Simulation summary

According to transition-state theory on PBEsol, a single Y adatom on graphene (remark: the same calculation in r2SCAN+rVV10 missed its lab check on barriers; assumes that the spin changes freely along the path; the prefactor is assumed, and may be tenfold off) has a single-path hopping rate in the most favourable direction at 25 °C of 4.9e+06 s⁻¹, a single-path hopping rate in the most favourable direction at 100 °C of 1e+08 s⁻¹, a single-path hopping rate in the most favourable direction at 250 °C of 3.6e+09 s⁻¹ and a single-path hopping rate in the most favourable direction at 400 °C of 2.8e+10 s⁻¹.

According to transition-state theory on r2SCAN+rVV10, one Au adatom on the Ru(0001) surface biaxially compressed by 3% (remark: not checked against measurements) has a single-path hopping rate in the most favourable direction at 25 °C of 2.2e+10 s⁻¹ and a single-path hopping rate in the most favourable direction at 100 °C of 4.7e+10 s⁻¹.

According to transition-state theory on rev-vdW-DF2 with r2SCAN+rVV10's prefactor, a single Ge adatom on bare CoSi2(111), ending in a Si-Co-Si trilayer (remark: the same calculation in r2SCAN+rVV10 missed its lab check on barriers) has a single-path hopping rate in the most favourable direction at 25 °C of 240 s⁻¹, a single-path hopping rate in the most favourable direction at 100 °C of 25000 s⁻¹, a single-path hopping rate in the most favourable direction at 250 °C of 4.9e+06 s⁻¹ and a single-path hopping rate in the most favourable direction at 400 °C of 9.1e+07 s⁻¹.

At the transition-state theory on RPBE with r2SCAN+rVV10's prefactor level, a single adsorbed aluminum atom on (110)-oriented copper strained 3% in biaxial tension (remark: not checked against measurements; the adatom is metastable, as it's lower once it enters or rearranges the surface) shows a single-path hopping rate in the most favourable direction at 25 °C of 5.6e+09 s⁻¹, a single-path hopping rate in the most favourable direction at 100 °C of 2e+10 s⁻¹ and a single-path hopping rate in the most favourable direction at 250 °C of 8.6e+10 s⁻¹.

At the transition-state theory on RPBE with r2SCAN+rVV10's prefactor level, Au adatom on Au(111), 3% biaxial tension (remark: not checked against measurements) shows a single-path hopping rate in the most favourable direction at 25 °C of 5.6e+09 s⁻¹, a single-path hopping rate in the most favourable direction at 100 °C of 1.8e+10 s⁻¹ and a single-path hopping rate in the most favourable direction at 250 °C of 6.6e+10 s⁻¹.

According to transition-state theory on PBEsol with r2SCAN+rVV10's prefactor, a single Pt adatom on monolayer 1T-HfSe2 (remark: the same calculation in r2SCAN+rVV10 missed its lab check on barriers) has a single-path hopping rate in the most favourable direction at 25 °C of 35 s⁻¹, a single-path hopping rate in the most favourable direction at 100 °C of 5100 s⁻¹, a single-path hopping rate in the most favourable direction at 250 °C of 1.5e+06 s⁻¹ and a single-path hopping rate in the most favourable direction at 400 °C of 3.6e+07 s⁻¹.

At the transition-state theory on HSE06//r2SCAN+rVV10 with r2SCAN+rVV10's prefactor level, an individual Zn atom on an uncovered InP(110) substrate (remark: the same calculation in r2SCAN+rVV10 missed its lab check on barriers; the adatom is metastable, as it's lower once it enters or rearranges the surface) shows a single-path hopping rate in the most favourable direction at 25 °C of 5100 s⁻¹, a single-path hopping rate in the most favourable direction at 100 °C of 300000 s⁻¹, a single-path hopping rate in the most favourable direction at 250 °C of 3.1e+07 s⁻¹ and a single-path hopping rate in the most favourable direction at 400 °C of 4e+08 s⁻¹.

According to transition-state theory on HSE06//r2SCAN+rVV10 with r2SCAN+rVV10's prefactor, a single tin adatom on the hydrogen-terminated (111) surface of silicon (one hydrogen atom per top-layer atom) (remark: the same calculation in r2SCAN+rVV10 missed its lab check on barriers; it has partly or wholly broken a bond of the surface; assumes that the spin changes freely along the path) has a single-path hopping rate in the most favourable direction at 25 °C of 0.00089 s⁻¹, a single-path hopping rate in the most favourable direction at 100 °C of 1.3 s⁻¹, a single-path hopping rate in the most favourable direction at 250 °C of 5500 s⁻¹ and a single-path hopping rate in the most favourable direction at 400 °C of 560000 s⁻¹.

According to transition-state theory on RPBE, a single Y adatom on Fe(100) (remark: the same calculation in r2SCAN+rVV10 missed its lab check on barriers) has a single-path hopping rate in the most favourable direction at 25 °C of 4.1e+10 s⁻¹ and a single-path hopping rate in the most favourable direction at 100 °C of 9e+10 s⁻¹.

According to transition-state theory on RPBE with r2SCAN+rVV10's prefactor, a single adsorbed silver atom on (110)-oriented molybdenum strained 1.5% in biaxial tension (remark: not checked against measurements; only a scale, as the barrier is under 3 kT) has a single-path hopping rate in the most favourable direction at 400 °C of 5.7e+10 s⁻¹.

At the transition-state theory on r2SCAN+rVV10 with PBEsol's prefactor level, an isolated Y adatom on Ti(0001) (remark: this method missed its lab check on barriers; only a scale, as the barrier is under 3 kT) shows a single-path hopping rate in the most favourable direction at 25 °C of 6.4e+10 s⁻¹, a single-path hopping rate in the most favourable direction at 100 °C of 1.1e+11 s⁻¹, a single-path hopping rate in the most favourable direction at 250 °C of 2.1e+11 s⁻¹ and a single-path hopping rate in the most favourable direction at 400 °C of 3e+11 s⁻¹.

According to transition-state theory on r2SCAN+rVV10, an isolated Pd adatom on Al(100) (remark: this method missed its lab check on barriers; the adatom is partly embedded, or the surface buckles under it) has a single-path hopping rate in the most favourable direction at 25 °C of 1.4e-10 s⁻¹, a single-path hopping rate in the most favourable direction at 100 °C of 4.8e-06 s⁻¹, a single-path hopping rate in the most favourable direction at 250 °C of 0.71 s⁻¹ and a single-path hopping rate in the most favourable direction at 400 °C of 530 s⁻¹.

At the transition-state theory on r2SCAN+rVV10 with PBEsol's prefactor level, an isolated C adatom on W(211) (remark: this method missed its lab check on barriers; the program warned about an electronic state; the slab's magnetism may be an artefact) shows a single-path hopping rate in the most favourable direction at 25 °C of 0.10 s⁻¹, a single-path hopping rate in the most favourable direction at 100 °C of 63 s⁻¹, a single-path hopping rate in the most favourable direction at 250 °C of 92000 s⁻¹ and a single-path hopping rate in the most favourable direction at 400 °C of 5.2e+06 s⁻¹.

According to transition-state theory on rev-vdW-DF2 with r2SCAN+rVV10's prefactor, Ge₁ on the siloxane-bridged α-quartz SiO2(0001) surface (remark: the same calculation in r2SCAN+rVV10 missed its lab check on barriers; only a scale, as the barrier is under 3 kT) has a single-path hopping rate in the most favourable direction at 400 °C of 1.9e+11 s⁻¹.

According to transition-state theory on RPBE with PBEsol's prefactor, a single adsorbed titanium atom on (111)-oriented rhodium strained 3% in biaxial tension (remark: not checked against measurements) has a single-path hopping rate in the most favourable direction at 25 °C of 5.2e+07 s⁻¹, a single-path hopping rate in the most favourable direction at 100 °C of 4.7e+08 s⁻¹, a single-path hopping rate in the most favourable direction at 250 °C of 5.7e+09 s⁻¹ and a single-path hopping rate in the most favourable direction at 400 °C of 2.3e+10 s⁻¹.

At the transition-state theory on r2SCAN+rVV10 level, a single iridium adatom on a pseudomorphic copper monolayer on iridium (111) (remark: not checked against measurements; it's partly embedded in the top layer; the added element's arrangement is assumed) shows a single-path hopping rate in the most favourable direction at 25 °C of 35 s⁻¹, a single-path hopping rate in the most favourable direction at 100 °C of 6500 s⁻¹, a single-path hopping rate in the most favourable direction at 250 °C of 2.4e+06 s⁻¹ and a single-path hopping rate in the most favourable direction at 400 °C of 6.6e+07 s⁻¹.